First-principles data

At the B3LYP-D4/C-PCM level, the fourth transition state in the aqueous cleavage of the Zr-O bond of Zr(OH)3-OZr(OH)3 (a cluster model of ZrO2) by two HF (3 further explicit waters, etchant at 1 mol/L, its parts already together, a path on which the metal first binds the new group; at this point: Zr-O breaks) shows a Zr–O(leaving group) distance of 3.061 Å and an imaginary frequency magnitude of 116 cm⁻¹.

According to B3LYP-D4/C-PCM, the first transition state in the aqueous cleavage of the Zr-O bond of Zr(OH)3-OZr(OH)3 (a cluster model of ZrO2) by NH3 (3 further explicit waters, etchant at 1 mol/L, a path on which the metal first binds the new group; at this point: Zr-N forms) has a Zr–O(leaving group) distance of 2.205 Å, an imaginary frequency magnitude of 145 cm⁻¹, a zirconium–nitrogen separation along the forming bond of 3.228 Å and an angle between the forming bond and the leaving-group bond of 94 deg.

According to ωB97X-D3(BJ), gaseous Zr(OtBu)⁻ (triplet, anion of: (tert-butoxo)zirconium) has a distance between Zr and O of 1.960 Å.

According to ωB97X-D3(BJ), gaseous Zr(OH)2⁺ (doublet, cation of: dihydroxozirconium) has a central atom–ligand distance d(Zr–O) of 1.857 Å and an O-Zr-O bond angle of 114 deg.